Simulation summary

ωB97M-V//ωB97X-D3(BJ) gives the gas-phase dissociation GeH3(OtBu) → GeH3 + OtBu (remark: not checked against measurements) a bond dissociation energy at 0 K of 3.69 eV.

ωB97M-V//ωB97X-D3(BJ) gives the oxidative addition reaction Ru(CO)3 + H2 → RuH2(CO)3 in the gas phase (remark: this method missed its lab check on transition metals' reaction enthalpies) a reaction enthalpy at 298 K of -135.7 kJ/mol, a Gibbs energy of reaction at 100 °C and 1 bar of -90.3 kJ/mol, a Gibbs energy of reaction at 200 °C and 1 bar of -77.8 kJ/mol, a Gibbs energy of reaction at 300 °C and 1 bar of -65.1 kJ/mol and a Gibbs energy of reaction at 400 °C and 1 bar of -52.4 kJ/mol.

transition-state theory on optB88-vdW//r2SCAN+rVV10 gives the reaction Zr(NMe2)4 → C8H23N4Zr* + H* (by C-H scission; Zr(NMe2)4 = tetrakis(dimethylamido)zirconium) at a full inhibitor layer of butanethiol (bound by BuSH → C4H9* + S* + ½ H2; 2.7 per nm²), less one molecule per cell, on clean (110) surface of tungsten (1.48 nm² slab cell, gas phase at 10 Pa) (remark: not checked against measurements; assumes that the H is carried off; from a constrained structure, not a true saddle; its electronic state is in doubt; other bonds change too; the top may be a constrained point on the way into the layer; with estimated vibrations) a log10 of the net rate per site in s⁻¹, ignoring competing reactions (150 °C) of 4.2, a log10 of the net rate per site in s⁻¹, ignoring competing reactions (250 °C) of 3.1 and a log10 of the net rate per site in s⁻¹, ignoring competing reactions (350 °C) of 1.6.

PBE0-D3(BJ)//ωB97X-D3(BJ) predicts that the gas-phase reaction e + ZnH(SiH3) → SiH3⁺ + ZnH + 2e (remark: not checked against measurements) has a thermochemical threshold energy at 0 K of 11.06 eV.

B2GP-PLYP-D3(BJ)//ωB97X-D3(BJ) gives dissociative electron attachment to gas-phase Cu(NH2)2 producing Cu(NH2)⁻ and NH2 (remark: not checked against measurements; the double hybrid and the other functionals disagree) a thermochemical threshold energy at 0 K of 1.24 eV.

RPBE predicts that titanium substituted for aluminum at the (112)[1-10] symmetrical tilt grain boundary in theta-CuAl2 (solute coverage of one atom per 0.83 nm²) (remark: not checked against measurements; the fracture surfaces are metastable) has a Rice-Wang change in the work of separation per solute atom (negative if embrittling) (solute left where the cleavage finds it) of 1.45 eV.

r2SCAN ΔSCF on r2SCAN+rVV10 geometries gives a Cl atom (in Cl3HOTa; bonded to Ta; accepting an H bond from O; one of 2 alike) of the adsorbed product of the step O-TaCl4* + H2O → O-TaCl3(OH)* + HCl (earlier: TaCl5 binds at O-H and loses Cl as HCl) on InGaZnO4 (amorphous, 6.9 surface OH per nm²) (surface coverage 0.86 nm⁻²) (remark: not checked against measurements; one small patch, and a learned potential made the glass; the surface is metastable, as it has a lower form; the product may have lower forms) a core-level Cl 2p3/2 binding-energy shift (relative to Cl bonded to Ta in gaseous TaCl5, the mean over its unlike such atoms) of -2.41 eV, an initial-state part of the Cl 2p3/2 shift (relative to Cl bonded to Ta in gaseous TaCl5, the mean over its unlike such atoms) of -1.66 eV and a final-state (screening) part of the Cl 2p3/2 shift (relative to Cl bonded to Ta in gaseous TaCl5, the mean over its unlike such atoms) of -0.75 eV.

r²SCAN gives S on the Mo site at the (112)[1-10] symmetric tilt grain boundary in C11b MoSi2 (replacing Mo at the most compressed boundary site, coverage of one solute atom per 0.82 nm²) (remark: not checked against measurements; the solute relaxes over 1 Å off that site) a segregation energy from a substitutional site in bulk MoSi2 (negative if bound) of -1.21 eV.

PBE0-D3(BJ) on r2SCAN+rVV10 geometries gives one He atom in HfAl2O5 (amorphous) (lowest-energy site in one cell, centered 2.24 Å from the nearest atom of the pristine glass, shortest contact He–O 2.31 Å) (remark: not checked against measurements; a learned potential made the glass) a solution energy (from the free gas, negative if bound) of 0.35 eV.

r2SCAN with HSE06 band edges gives Ru on Al's site in YAG (Y3Al5O12) (Ia-3d) (on the 16a site with 6 O neighbours at a mean 1.92 Å) (remark: less sure for a partly filled d or f shell; the host's gap may be too narrow) a transition level above valence band (+2/+1) of 1.98 eV, a transition level below conduction band (+2/+1) of 4.28 eV, a transition level above valence band (+1/0) of 3.19 eV, a transition level below conduction band (+1/0) of 3.06 eV, a transition level above valence band (0/-1) of 4.43 eV and a transition level below conduction band (0/-1) of 1.83 eV.

r2SCAN + SOC gives CuBi (Pmma) (r2SCAN structure, axes b < a < c) (remark: without dispersion, so weakly bound layers or chains may lie too far apart) a ballistic conductance per area (across the (111) plane) of 0.336 ×10¹⁵ S/m².

B3LYP-D4/C-PCM gives the first transition state in the aqueous cleavage of the B-O bond of B(OH)2-OPO(OH)2 (a cluster model of borophosphosilicate glass) by HF (3 further explicit waters, etchant at 1 mol/L, associative path; at this point: B-F forms and H transfer) a B-O distance (bond to the leaving group) of 1.424 Å, a magnitude of the imaginary frequency of 244 cm-1, a B-F distance (forming bond) of 2.034 Å and an angle between the forming bond and the bond to the leaving group of 95 degrees.